Calculated properties

diffusion of the N vacancy along the Σ3 (111)[1-10] symmetric tilt grain boundary in rock-salt TiN by DFT (PBEsol) (remark: not checked against measurements) -> energy of the defect at the boundary minus that of the same defect in bulk TiN -0.05 eV